Calculated properties

r²SCAN+rVV10 with HSE06 band edges predicts that P-4m2 AlGaAs2(001) [zincblende (100)] on I-42m Cu2WS4(001) has a VBO (AlGaAs2 − Cu2WS4) of 1.74 eV and a CBO (AlGaAs2 − Cu2WS4) of 1.19 eV.

r²SCAN+rVV10 with HSE06 band edges gives R-3m SrCN2(01-12) on I-42d CuInSe2(110) a VBO (SrCN2 − CuInSe2) of -1.75 eV and a CBO (SrCN2 − CuInSe2) of 1.91 eV.

r²SCAN+rVV10 with HSE06 band edges gives R-3c Ga2O3(0001) on R-3m Bi2GeTe4(0001) a VBO (Ga2O3 − Bi2GeTe4) of -2.16 eV and a CBO (Ga2O3 − Bi2GeTe4) of 2.13 eV.

r²SCAN+rVV10 with HSE06 band edges gives R-3m bismuth telluride (0001) grown on Cmcm La3TaO7(110) a VBO (Bi2Te3 − La3TaO7) of 0.694 eV and a CBO (Bi2Te3 − La3TaO7) of -3.97 eV.